Calculated properties

Pt₇Co₂ (No. 162) was studied in r2SCAN+SOC, where its magnetic moment equals 0.69 μB per atom.
HfRb₄Se₄ (No. 121) was studied in r2SCAN, where its calculated band gap equals 2.57 eV.
Within HSE06, GaMn₂Nb (No. 225) (in the ferromagnetic phase) is found to have a calculated band gap of 0.00 eV.
Within HSE06, Ni₃PdZr₃P₄ (No. 6) (using the Zr₃PdNi₃As₄ cell parameters) is found to have a density of states within about 0.4 eV of the Fermi level of 0.172 states/eV per atom.
Within PBEsol+U, a 2D sheet of AmOBr (americium oxybromide) (biaxially strained in plane by +2.25%) is found to have a largest spin moment on one atom of 5.378 μB, an energy relative to the unstrained cell of 9.516 meV/atom and a mean in-plane stress, positive in tension of 2.590 N/m.
Ga₄N₂AsSb (No. 25) was studied in rev-vdW-DF2, where its volume equals 18.7 Å³ per atom.
Within r2SCAN, tetragonal bilayer strontium ruthenate (under +5.4% shear between [110] and [001]) is found to have a magnetic moment of 0.34 μB per atom.
Within PBEsol, Co₄HfGe₃ (No. 139) is found to have a magnetic moment of 0.22 μB per atom.
Within vdW-DF2, Ni₄Pt₄Fe (No. 139) (under uniaxial strain of -1.6% in the [100] direction) is found to have a density of states within about 0.2 eV of the Fermi level of 0.967 states/eV per atom, a spin polarisation near the Fermi level of -20.47 % and a largest spin moment on one atom of 2.847 μB.
HfBaAs₂O₈ (No. 164) was studied in r2SCAN (remark: doubtful: two programs disagree under PBEsol), where its lattice constant c equals 7.444 Å.
In₆S₂OSe₆ (No. 44) was studied in SevenNet-0 (machine-learned potential) (remark: without LO-TO splitting), where its highest zone-center phonon equals 622 cm⁻¹.
Within PET-OMat-S (machine-learned potential), In₂CuPtLa (No. 129) is found to have a lowest optical phonon at the zone centre (negative if imaginary) of -40.57 cm⁻¹.